r²SCAN gives orthorhombic HfTa2Ge6 in C222 (biaxial ε_∥ = -3%, (100) plane) a lattice constant a of 5.084 Å, a lattice constant b of 8.381 Å, a lattice constant c of 6.627 Å, a density of 11.48 g/cm³, a mean distance to the nearest neighbour of 2.611 Å and a shortest distance from Hf to its first shell of neighbours of 2.669 Å.
PBEsol gives orthorhombic ordered Hf0.25Ti0.75O2 in Cmmm (biaxial ε_∥ = -0.5%, (001) plane) a lattice constant a of 6.518 Å, a lattice constant b of 6.559 Å, a lattice constant c of 6.046 Å, a density of 5.783 g/cm³, a mean distance to the nearest neighbour of 1.959 Å and a shortest distance from Ti to its first shell of neighbours of 1.938 Å.
PBE predicts that rhombohedral In4GaAl2P7 in R3m has a lattice constant a of 4.074 Å, a lattice constant c of 70.04 Å, a density of 3.958 g/cm³, a mean distance to the nearest neighbour of 2.457 Å, a shortest distance from P to its first shell of neighbours of 2.370 Å and a longest distance from P to its first shell of neighbours of 2.584 Å.
PBE predicts that orthorhombic ordered ZnS0.5Se0.5 in Pmn2_1 has a lattice constant a of 3.953 Å, a lattice constant b of 7.916 Å, a lattice constant c of 5.580 Å, a density of 4.598 g/cm³ and a mean distance to the nearest neighbour of 2.387 Å.
PBEsol gives HfZr3N4 in P-3m1 (at 8 GPa) a lattice constant a of 3.123 Å, a lattice constant c of 21.52 Å, a density of 9.284 g/cm³, a mean distance to the nearest neighbour of 2.244 Å, a shortest distance from Hf to its first shell of neighbours of 2.232 Å and a longest distance from Hf to its first shell of neighbours of 2.233 Å.
PBE predicts that tetragonal Pr3Fe4Ge4 in I-42m has a lattice constant a of 7.435 Å and a lattice constant c of 7.457 Å.
rev-vdW-DF2 predicts that CdI2-type FeI2 (biaxial ε_∥ = -3%, (0001) plane) has a lattice constant a of 3.841 Å, a lattice constant c of 6.746 Å, a density of 5.966 g/cm³, a mean distance to the nearest neighbour of 2.773 Å, a shortest distance from Fe to its first shell of neighbours of 2.773 Å and a longest distance from Fe to its first shell of neighbours of 2.773 Å. When unstrained FeI2 (CdI2 type, P-3m1) is measured, a = 4.04, c = 6.75 Å. When unstrained FeI2 (hexagonal, P-3m1) is measured, the density is 5.31 g/cm³.
PBE predicts that rhombohedral Ti7NbC4 in R3m has a lattice constant a of 6.128 Å, a lattice constant c of 14.95 Å, a density of 4.877 g/cm³ and a mean distance to the nearest neighbour of 2.109 Å.